{"formula": "GeSiO4", "sg": "P21212", "case": "+2.4% biaxial strain in the (100) plane", "xc": "PBEsol+D3(BJ)", "computed energy gap [eV]": 2.64}